BEEF-vdW predicts that Ag8 Cu1(0001) (P-31m, trigonal) (20.8 Å thick layer) (remark: doubtful: it includes the strain energy of another functional's geometry) has a surface energy γ of 0.76 J m-2.
HISS predicts that Ba1 Ge1 P2(110) (I-42d, tetragonal) (10.2 Å thick layer) (remark: doubtful: it includes the strain energy of another functional's geometry) has a surface energy γ of 0.49 J m-2.
hybrid DFT (HSE06) predicts that the (100) surface of Na4GaI5 (C2/m) (6.6 Å film) has a surface energy γ of 0.27 J m-2.
MACE-MPA-0 (machine-learned potential) predicts that Ge2 Nb1 Si4 W2(110) (I4mm, tetragonal) (6.9 Å thick layer) has a surface energy γ of 1.59 J m-2.